Computed values

[GAM] CrNiF6 (chromium nickel fluoride) (R-3, #148), (0001) biaxial strain, ε_∥ = -3%, ε_⊥ = 0: net magnetization = 0.00 μB/atom
[B1WC] FrKNaSb (francium potassium sodium antimonide) (P-3m1, #164), lattice parameters set to FrRbNaSb values: calculated lowest direct bandgap = 0.919 eV
[SevenNet-0 (machine-learned potential)] NaLaTi2O6 (P4/mmm): lowest Γ-point phonon frequency excluding acoustic modes (imaginary reported as negative) = -72.76 1/cm
[HSE06] Fe7Si2O12 (C2/c, #15) (remark: doubtful): calculated VBM–CBM gap = 0.88 eV
[r2SCAN0] CaTa2O6 (calcium tantalum oxide) (P4/mmm, #123), lattice parameters set to SrTa2O6 values: calculated lowest direct bandgap = 5.295 eV
[MACE-MPA-0 (machine-learned potential)] Pb6STe5 (C2/m): incompressibility = 39 GPa
[HSE06] Al2S3 (aluminum sulfide) (Imm2, #44): atomic volume = 22.0 Å³ per atom
[PBEsol] Ti3InN (Pm-3m), -1.6% uniaxial strain along [001]: atomic volume = 14.3 Å³ per atom
[r2SCAN+D3(BJ)] C4Cl3CoO4Ge (R3, #146), lattice parameters set to C4Cl3CoO4Sn values: CBM effective mass = 2.78 mₑ
[vdW-DF-C09] Ti-Ru-Ni-Al compound Ti4Ru2NiAl9 (P4mm, #99) (remark: doubtful: it includes the strain energy of another functional's geometry): ΔE_f = -0.42 eV/atom
[r2SCAN] YAlCu2O2Se2 (P4mm, #99): ΔE_f = -1.72 eV/atom
[PBEsol] KS (potassium sulfide) (Fm-3m, #225): density of states N(E) averaged over approximately E_F ± 0.2 eV = 3.448 states/eV per atom, mean carrier speed at the Fermi energy = 1.182 10⁵ m/s, energy relative to the P-62m phase = 690.7 meV/atom
[revTPSS] Cs2SnCl4I2 (I4/mmm): calculated lowest direct bandgap = 1.620 eV
[r2SCAN] Ti3Sn (Pm-3m), +1.6% biaxial strain in the (001) plane, other dimensions held: mean NN distance = 2.961 Å, shortest bond length from Ti to its first coordination sphere = 2.961 Å, distance from Ti to its farthest first-shell neighbor = 2.985 Å
[rVV10] Ge2H2Cl4 (P21/c, #14): CBM effective mass = 1.84 mₑ
[PBEsol] BaLaMn2S5 (barium lanthanum manganese sulfide) (P4/mmm, #123), 4 GPa: density of states N(E) averaged over approximately E_F ± 0.2 eV = 0.412 states/eV per atom, near-E_F spin polarization = -28.82 %, max. atomic spin moment m_s = 3.172 μB, magnetocrystalline anisotropy per atom (positive favours an easy axis over an easy plane) = 0.005 meV/atom, K_u = 0.042 MJ/m³, M_orb for the most magnetic atomic species = 0.015 μB
[PBEsol] PuPb (Cmmm): incompressibility = 64 GPa
[MACE-MPA-0 (machine-learned potential)] La-Ir-In compound LaIr2In9 (P6/mmm, #191): lowest Γ-point phonon frequency excluding acoustic modes (imaginary reported as negative) = 27.33 1/cm
[MACE-MPA-0 (machine-learned potential)] Fe11Si5 (Pm-3m): incompressibility = 210 GPa
[r2SCAN] Ba3Y4O9 (R3): reciprocal of the direction-averaged inverse hole effective mass = 1.234 mₑ
[LDA] RbMnTe2 (rubidium manganese telluride) (I-4m2, #119): M_orb for the most magnetic atomic species = 0.096 μB
[r2SCAN] CTi2 (P-3m1, #164): atomic volume = 13.3 Å³ per atom
[r2SCAN] Ta-Nb compound TaNb10 (C2/m, #12), (001) plane strained biaxially by +0.5%: lattice parameter along the a axis = 16.90 Å, b = 3.312 Å, lattice constant c = 7.318 Å, density ρ = 9.300 g/cm³, mean NN distance = 2.839 Å, shortest bond length from Nb to its first coordination sphere = 2.830 Å
[PET-MAD-S 1.6 (machine-learned potential)] Zr-W compound Zr8W (I4/mmm, #139), (001) plane strained biaxially by +1%: atomic volume = 22.5 Å³ per atom